Calculated properties

TbNiSi (Pnma); PBE; theoretical density: 7.87 g/cm^3; energy relative to the most stable decomposition products: -22 meV atom⁻¹; density of states at the Fermi level: 0.65 per eV per atom
LaBN2 (R-3c); r²SCAN; high-frequency dielectric constant ε_∞ (r2SCAN): 6.12
CsPaO3 (Pm-3m); r²SCAN+rVV10; magnetic moment per atom: 0.00 Bohr magnetons per atom
Nd₂Tl (P6₃/mmc); PBE; theoretical density: 8.69 g/cm^3; energy relative to the most stable decomposition products: 17 meV atom⁻¹; density of states at the Fermi level: 1.38 per eV per atom
InTeCl (P2₁/c); r²SCAN+rVV10; formation enthalpy: -0.87 eV/atom
Pd₄HgZn₂Sn (P4/mmm); r²SCAN; formation enthalpy: -0.44 eV/atom
K₂VO(P₂O₇) (P4bm); r²SCAN+U; largest local moment: 0.71 Bohr magnetons; spontaneous magnetization: 0.00 T; FM stabilisation energy against the most favourable competing order: -1 meV per magnetic atom
Zr₂P₂SeS (P4mm); r²SCAN; modulus of rigidity (G): 32 GPa; Young's modulus of elasticity: 78 GPa
ThNi₄Be₅Si₄ (I4/mcm); r²SCAN; cell volume per atom: 11.5 Å³ per atom
FeCo₂As (Fm3̄m); r²SCAN; largest local moment: 3.17 Bohr magnetons; spontaneous magnetization: 1.60 T; magnitude of the spin polarisation of the Fermi-level density of states: 72 %; FM stabilisation energy against the most favourable competing order: 132.2 meV per magnetic atom
Sr₄Hg₃O₇ (R3̄m); r²SCAN; modulus of rigidity (G): 14 GPa; Young's modulus of elasticity: 40 GPa
La2MnCo3Si4 (C222); r²SCAN; theoretical density: 6.22 g/cm^3; energy relative to the most stable decomposition products: 20 meV atom⁻¹; cohesive energy per atom: 5.02 eV/atom; density of states at the Fermi level: 0.50 per eV per atom
CuMnF4 (P2/c); r²SCAN+U; formation enthalpy: -2.38 eV/atom
NaRhPtZn₃ (P6/mmm); r²SCAN; formation enthalpy: -0.36 eV/atom
VO (P6₃/mmc); r²SCAN+U; ferromagnetic stabilization energy at fixed geometry: -592.9 meV per magnetic atom; Δ(E_AFM − E_FM) per +1% volumetric strain: 18.46 meV per magnetic atom; moment magnitude with parallel spin alignment relative to that with antiparallel alignment: 1.09
CuC₄N₃ (R3̄c); r²SCAN+rVV10; formation enthalpy: 0.55 eV/atom
Mg₃NiS₄ (R3̄m); r²SCAN (remark: the magnetic order is undecided); magnetic moment per atom: 0.25 Bohr magnetons per atom
Cs₃Rb₂(SCN)₅ (Cm); r²SCAN; calculated energy band gap: 4.36 eV
RbAu2As4 (I4/mmm); r²SCAN+rVV10; theoretical density: 7.20 g/cm^3; energy relative to the most stable decomposition products: 89 meV atom⁻¹; cohesive energy per atom: 3.09 eV/atom; density of states at the Fermi level: 0.25 per eV per atom
SnP₂S (Pmn2₁); optB86b-vdW; cell volume per atom: 21.3 Å³ per atom
Cs₂CaCl₄ (Cmcm); r²SCAN+rVV10; magnetic moment per atom: 0.00 Bohr magnetons per atom
EuSiO₃ (Pm3̄m); PBE; magnetic moment per atom: 1.37 Bohr magnetons per atom
Li₅CoN₂ (Pmmm); r²SCAN; cell volume per atom: 10.6 Å³ per atom
TaWNi₃Ir₃ (P6̄m2); r²SCAN; cell volume per atom: 13.4 Å³ per atom